Co replacing La in hexagonal La2O3 (space group P-3m1) (N↑ − N↓ equivalent to 4 μB at q = 0 and 3 μB at q = -1) was studied in HISS (remark: the host also self-traps holes; such values missed their lab check), where its vertical emission energy if radiative (hole capture at charge -1) equals 0.92 eV and its vertical photoionization energy (hole release from charge 0) equals 3.70 eV.
Mo replacing Al in wurtzite AlN (N↑ − N↓ equivalent to 0 μB at q = +3 and 1 μB at q = +2) was studied in DD-r2SCAN (remark: such values missed their lab check), where its vertical emission energy if radiative (electron capture at charge +3) equals 4.48 eV, its vertical photoionization energy (electron release from charge +2) equals 6.11 eV, its vertical emission energy if radiative (hole capture at charge +2) equals 0.53 eV and its vertical photoionization energy (hole release from charge +3) equals 2.17 eV.
Within HISS, interstitial Ru in cubic GaAs (N↑ − N↓ equivalent to 0 μB at q = +2 and 1 μB at q = +1) (remark: such values missed their lab check) is found to have a vertical emission energy if radiative (electron capture at charge +2) of 1.28 eV, a vertical photoionization energy (electron release from charge +1) of 1.70 eV and a vertical photoionization energy (hole release from charge +2) of 0.44 eV.
Within DD-r2SCAN, Hg replacing Al in α-Al2O3 (space group R-3c) (N↑ − N↓ equivalent to 1 μB at q = 0 and 0 μB at q = -1) (remark: such values missed their lab check) is found to have a vertical emission energy if radiative (electron capture at charge 0) of 6.12 eV, a vertical photoionization energy (electron release from charge -1) of 8.72 eV, a vertical emission energy if radiative (hole capture at charge -1) of 1.43 eV and a vertical photoionization energy (hole release from charge 0) of 4.03 eV.
Within DFT-HSE06, a pair made of S replacing O and Sn replacing Si in quartz (SiO2) (space group P3221) (total spin moment of 0 μB in the +2 charge state and 1 μB in the +1 charge state, with a metastable structure in the +1 charge state) (remark: it has rearranged away from the named sites; one charge is never the lowest (negative U); such energies were too low in their lab check) is found to have a vertical emission energy if radiative (electron capture at charge +2) of 3.84 eV, a vertical photoionization energy (electron release from charge +1) of 7.36 eV, a vertical emission energy if radiative (hole capture at charge +1) of 0.47 eV and a vertical photoionization energy (hole release from charge +2) of 3.99 eV.
Within DFT-r2SCAN, a pair made of substitutional N and substitutional Sn in diamond-cubic Ge (N↑ − N↓ equivalent to 1 μB at q = 0 and 0 μB at q = -1) (remark: such energies were too low in their lab check) is found to have a vertical emission energy if radiative (electron capture at charge 0) of 0.09 eV and a vertical photoionization energy (hole release from charge 0) of 0.35 eV.
Within DD-r2SCAN, Cu replacing Y in cubic Y2O3 (Y site with O coordination number 6 and average bond distance 2.28 Å, supercell moment 1 μB for charge -1, 0 μB for charge -2) (remark: it has rearranged away from the named sites; the host also self-traps holes; such values missed their lab check) is found to have a vertical emission energy if radiative (hole capture at charge -2) of 2.79 eV and a vertical photoionization energy (hole release from charge -1) of 6.13 eV.
A pair made of a Si vacancy and interstitial H in β-Si3N4 (space group P63/m) (N↑ − N↓ equivalent to 1 μB at q = -2 and 0 μB at q = -3) was studied in HISS (remark: one charge is never the lowest (negative U); such values missed their lab check), where its vertical emission energy if radiative (electron capture at charge -2) equals 2.77 eV, its vertical photoionization energy (electron release from charge -3) equals 4.72 eV, its vertical emission energy if radiative (hole capture at charge -3) equals 1.90 eV and its vertical photoionization energy (hole release from charge -2) equals 3.86 eV.
Substitutional Pd in C (space group Fd-3m) (N↑ − N↓ equivalent to 0 μB at q = +2 and 1 μB at q = +1) was studied in DD-r2SCAN (remark: such values missed their lab check), where its vertical emission energy if radiative (electron capture at charge +2) equals 4.24 eV, its vertical photoionization energy (electron release from charge +1) equals 4.80 eV, its vertical emission energy if radiative (hole capture at charge +1) equals 0.78 eV and its vertical photoionization energy (hole release from charge +2) equals 1.34 eV.
Within DFT-r2SCAN, a pair made of substitutional Zn and interstitial Cr in diamond cubic Si (N↑ − N↓ equivalent to 3 μB at q = +1 and 4 μB at q = 0) (remark: such energies were too low in their lab check) is found to have a vertical emission energy if radiative (electron capture at charge +1) of 0.42 eV, a vertical photoionization energy (electron release from charge 0) of 0.55 eV, a vertical emission energy if radiative (hole capture at charge 0) of 0.22 eV and a vertical photoionization energy (hole release from charge +1) of 0.36 eV.
A pair made of Sn replacing Hf and interstitial H in monoclinic HfO2 (space group P21/c) (total spin moment of 0 μB in the -1 charge state and 1 μB in the -2 charge state, with a metastable structure in the -2 charge state) was studied in DFT-r2SCAN (remark: one charge is never the lowest (negative U); the pair isn't bound at some charges; the host also self-traps holes; such energies were too low in their lab check), where its vertical emission energy if radiative (hole capture at charge -2) equals 3.24 eV.
Tc replacing Mg in rock salt MgO (N↑ − N↓ equivalent to 3 μB at q = +2 and 2 μB at q = +1) was studied in DD-r2SCAN (remark: such values missed their lab check), where its vertical emission energy if radiative (electron capture at charge +2) equals 3.36 eV, its vertical photoionization energy (electron release from charge +1) equals 5.88 eV, its vertical emission energy if radiative (hole capture at charge +1) equals 2.74 eV and its vertical photoionization energy (hole release from charge +2) equals 5.26 eV.
Within DFT-r2SCAN, a pair made of Sc replacing Ga and a N self-interstitial in alpha-GaN (N↑ − N↓ equivalent to 2 μB at q = +1 and 1 μB at q = 0) (remark: such energies were too low in their lab check) is found to have a vertical emission energy if radiative (electron capture at charge +1) of 0.39 eV, a vertical photoionization energy (electron release from charge 0) of 2.31 eV, a vertical emission energy if radiative (hole capture at charge 0) of 0.06 eV and a vertical photoionization energy (hole release from charge +1) of 1.98 eV.
Within DFT-HSE06, La replacing Hf in ZrHfO4 (space group Pc) (N↑ − N↓ equivalent to 3 μB at q = +2 and 2 μB at q = +1) (remark: the same atoms are lower as another defect; the spin is unsure; such energies were too low in their lab check) is found to have a vertical emission energy if radiative (electron capture at charge +2) of 3.95 eV.
Within DFT-HSE06, vanadium (V, which isn't a vacancy) on Ti's site in anatase TiO2 (space group I41/amd) (net spin 1 μB at charge +2 and 0 μB at charge +1) (remark: the same atoms are lower as another defect; such energies were too low in their lab check) is found to have a vertical emission energy if radiative (electron capture at charge +2) of 1.54 eV.
Within HISS, N on O's site in rutile GeO2 (space group P42/mnm) (net spin 0 μB at charge +5 and 1 μB at charge +4, in a metastable form at charge +5) (remark: it has rearranged away from the named sites; the same atoms are lower as another defect; an unsure charge correction; such values missed their lab check) is found to have a vertical emission energy if radiative (electron capture at charge +5) of 2.68 eV and a vertical photoionization energy (hole release from charge +5) of 2.36 eV.
A pair made of Mg replacing Si and a Si vacancy in 4H-SiC (on two quasi-cubic Si lattice sites, total spin moment 0 μB in the 0 charge state and 1 μB in the -1 charge state, a metastable rather than ground state in the 0 charge state) was studied in DD-r2SCAN (remark: the same atoms are lower as another defect; may be a broken-symmetry spin state; such values missed their lab check), where its vertical emission energy if radiative (electron capture at charge 0) equals 2.27 eV, its vertical photoionization energy (electron release from charge -1) equals 3.02 eV, its vertical emission energy if radiative (hole capture at charge -1) equals 0.48 eV and its vertical photoionization energy (hole release from charge 0) equals 1.23 eV.
Within HISS, Ag replacing In in ZB InP (N↑ − N↓ equivalent to 2 μB at q = 0 and 1 μB at q = -1) (remark: such values missed their lab check) is found to have a vertical emission energy if radiative (electron capture at charge 0) of 1.13 eV, a vertical photoionization energy (electron release from charge -1) of 1.45 eV, a vertical emission energy if radiative (hole capture at charge -1) of 0.28 eV and a vertical photoionization energy (hole release from charge 0) of 0.59 eV.
Within DFT-r2SCAN, Ba replacing Zr in m-ZrO2 (N↑ − N↓ equivalent to 1 μB at q = +1 and 0 μB at q = 0) (remark: the same atoms are lower as another defect; such energies were too low in their lab check) is found to have a vertical emission energy if radiative (electron capture at charge +1) of 2.76 eV.
Within DD-r2SCAN, Hg on Sn's site in rutile SnO2 (space group P42/mnm) (net spin 1 μB at charge +1 and 2 μB at charge 0) (remark: such values missed their lab check) is found to have a vertical emission energy if radiative (electron capture at charge +1) of 2.03 eV, a vertical photoionization energy (electron release from charge 0) of 3.88 eV, a vertical emission energy if radiative (hole capture at charge 0) of 0.11 eV and a vertical photoionization energy (hole release from charge +1) of 1.96 eV.
A pair made of Ca replacing Ga and a Ga vacancy in beta-Ga2O3 (space group C2/m) (first Ga site 4-coordinate by O, mean 1.84 Å, second Ga site 6-coordinate by O, mean 2.00 Å, spin-only moments 1 μB (charge -1) and 0 μB (charge -2)) was studied in DD-r2SCAN (remark: one charge is never the lowest (negative U); the host also self-traps holes; such values missed their lab check), where its vertical emission energy if radiative (hole capture at charge -2) equals 1.43 eV and its vertical photoionization energy (hole release from charge -1) equals 5.00 eV.
N replacing O in cubic Sc2O3 (total spin moment of 1 μB in the +4 charge state and 2 μB in the +3 charge state, with a metastable structure in the +3 charge state) was studied in HISS (remark: it has rearranged away from the named sites; one charge is never the lowest (negative U); a lower electronic state was found; such values missed their lab check), where its vertical emission energy if radiative (electron capture at charge +4) equals 1.46 eV, its vertical photoionization energy (electron release from charge +3) equals 3.95 eV, its vertical emission energy if radiative (hole capture at charge +3) equals 2.70 eV and its vertical photoionization energy (hole release from charge +4) equals 5.19 eV.
A pair made of a Si vacancy and interstitial O in zinc blende SiGe (space group F-43m) (atomically ordered alloy, net magnetization 0 μB/cell (q = 0), 1 μB/cell (q = -1)) was studied in DFT-r2SCAN (remark: the same atoms are lower as another defect; such energies were too low in their lab check), where its vertical emission energy if radiative (electron capture at charge 0) equals 0.35 eV, its vertical photoionization energy (electron release from charge -1) equals 0.52 eV, its vertical emission energy if radiative (hole capture at charge -1) equals 0.25 eV and its vertical photoionization energy (hole release from charge 0) equals 0.42 eV.
Ir replacing Ti in tetragonal TiSrO3 (space group I4/mcm) (N↑ − N↓ equivalent to 3 μB at q = +2 and 2 μB at q = +1) was studied in DD-r2SCAN (remark: depends on the cell's size; may include a distortion of the host itself; such values missed their lab check), where its vertical emission energy if radiative (electron capture at charge +2) equals 1.37 eV, its vertical photoionization energy (electron release from charge +1) equals 3.13 eV, its vertical emission energy if radiative (hole capture at charge +1) equals 0.62 eV and its vertical photoionization energy (hole release from charge +2) equals 2.38 eV.